When a substitutional S impurity at the Se site (S_Se) (3-fold site) in Sb8 Se3 (No. 12) (1 of 9 replaced) is calculated with rVV10, the DOS near E_F (about ±0.4 eV) is 0.181 states/eV per atom. When the (110) surface of MoGeSi (P4/mmm) (9.2 Å film) is calculated with PBEsol, the DOS near E_F (about ±0.2 eV) is 0.526 states/eV per atom. We ran vdW-DF on Ir1 Ru2 Sc3 (No. 164) and found that its DOS near E_F (about ±0.4 eV) is 0.609 states/eV per atom. When Nb1 S5 V1 (No. 11) is calculated with LDA, the computed band gap is 0.00 eV. We ran Stillinger-Weber (force field) on Cd1 Hg1 Se3 Zn1 (No. 8) and found that its bulk modulus K is 56 GPa. When N4 Nb1 Zr4 (No. 87) is calculated with r2SCAN+rVV10, the DOS near E_F (about ±0.4 eV) is 0.326 states/eV per atom. We ran HISS on Sn1 V1 (No. 191) and found that its DOS near E_F (about ±0.2 eV) is 0.418 states/eV per atom. When a 2D sheet of 12H-cadmium diiodide (No. 164) (2-layer stack) is calculated with vdW-DF-cx, the electron affinity χ is 4.06 eV. When a substitutional Si impurity at the Ga site (Si_Ga) (site 5 of 6) in Ga6 S3 Se2 Te1 (No. 156) (5.56% Si doping) is calculated with HSE06+D3(BJ), the computed width of the largest electronic gap close to E_F is 1.321 eV, the computed highest occupied to lowest unoccupied eigenvalue gap is 0.000 eV, the total spin magnetic moment of the cell is 1 μ_B and the largest single-site spin moment (m_max) is 0.053 μ_B. When Sc substituting for Ca in CaAl2O4 (P21/m) (1 in 4) is calculated with HSE06, the computed width of the largest electronic gap close to E_F is 4.874 eV, the computed highest occupied to lowest unoccupied eigenvalue gap is 1.732 eV, the total spin magnetic moment of the cell is 1 μ_B and the largest single-site spin moment (m_max) is 0.639 μ_B. We ran PBEsol on a neutral Fe-on-Ni antisite (Fe_Ni) (next to 2 Fe, 2 Ga and 8 Ni) in Fe1 Ga1 Ni6 (No. 123) (32-site supercell, all Δμ = 0 relative to the elemental phases) and found that its formation energy E_f is 0.30 eV. When the N6 Y5 Zr1(010) surface (No. 12) (10.2 Å thick film) is calculated with r2SCAN, the mean distance to the closest neighbouring atom is 2.240 Å, the geometric slab thickness excluding atomic radii is 8.423 Å and the smallest interatomic separation is 2.074 Å. When Ag1 Be1 Cl4 Cu1 (No. 82) is calculated with PBEsol, the bulk modulus K is 26 GPa. When a neutral vacant N site (Vac_N) (site 7 of 8) in Hf1 N8 Nb5 Ta2 (No. 1) (32-site supercell, all Δμ = 0 relative to the elemental phases) is calculated with r2SCAN, the formation energy E_f is 3.29 eV. We ran HLE16 on a substitutional Ni impurity at the Au site (Ni_Au) in sodium aurate (NaAuO2) (No. 63) (1 of 8 replaced) and found that its computed width of the largest electronic gap close to E_F is 0.770 eV and its computed highest occupied to lowest unoccupied eigenvalue gap is 0.000 eV. When the (010) surface of Sr5N2S2 (C2/m) (9.7 Å film) is calculated with optB88-vdW, the IP is 3.18 eV. When Ga7 La1 Zn5 (No. 5) is calculated with PBEsol (remark: doubtful), the DOS near E_F (about ±0.4 eV) is 0.358 states/eV per atom. When Fe2 La1 N1 P1 (No. 63) is calculated with HSE06, the DOS near E_F (about ±0.2 eV) is 0.403 states/eV per atom. When O3 Sb1 Sc1 (No. 160) is calculated with HSE06, the cell volume per atom is 14.8 Å³/atom. When a neutral vacant Cu site (Vac_Cu) in C2 Cu1 Rb1 (No. 131) (32-atom simulation cell) is calculated with AM05, the total spin magnetic moment of the cell is 0.949 μ_B and the largest single-site spin moment (m_max) is 0.314 μ_B. When a neutral C vacancy (site 2 of 2) in Ta5Nb3C2N2 (P3m1) (48-atom cell, from the pure elements) is calculated with r2SCAN, the formation energy E_f is 3.11 eV. When the La2 O6 Sn1 Sr1(001) surface (No. 14) (6.0 Å thick film) is calculated with HSE06, the computed lowest direct band-gap energy E_dir is 3.801 eV. When Fe6 Ti7 (No. 166) is calculated with PBEsol, the E_f is -0.29 eV atom⁻¹. We ran HSE06 on the Cl1 K1 O1 Rb2(110) surface (No. 63) (7.9 Å thick film) and found that its computed lowest direct band-gap energy E_dir is 1.690 eV. When the La3 S1 Te2(11-20) surface (No. 164) (8.6 Å thick film) is calculated with HSE06, the DOS near E_F (about ±0.2 eV) is 0.482 states/eV per atom. When Br4 In1 O1 W1 (No. 2) is calculated with r2SCAN+rVV10, the density is 5.895 g/cm³, the mean distance to the closest neighbouring atom is 2.446 Å and the avg. distance from In to its 8 NNs is 3.281 Å. We ran LDA on the Ga5 Ge1(100) surface (No. 65) (11.7 Å thick film) and found that its γ_surf is 0.59 J/m^2. We ran PBEsol on the (10-10) surface of Mg2Ir3Sb (P-3m1) (11.5 Å film) and found that its electron work function is 4.18 eV. We ran HSEsol on Mg1 O6 Zn5 (No. 6) and found that its computed width of the largest electronic gap close to E_F is 2.612 eV and its computed highest occupied to lowest unoccupied eigenvalue gap is 2.612 eV. We ran r2SCAN on a substitutional O impurity at the N site (O_N) (next to 1 Hf and 5 Ti) in Hf1 N4 Ti5 Zr2 (No. 25) (1 of 12 replaced) and found that its DOS near E_F (about ±0.4 eV) is 0.490 states/eV per atom. When the Au4 Cu5 Ni1(110) surface (No. 123) (4.1 Å thick film) is calculated with r2SCAN, the electron work function is 5.10 eV. We ran PBEsol on a substitutional Ca impurity at the Y site (Ca_Y) in Al1 O2 S1 Y1 (No. 99) (12.5% Ca doping) and found that its computed width of the largest electronic gap close to E_F is 3.437 eV and its computed highest occupied to lowest unoccupied eigenvalue gap is 0.000 eV.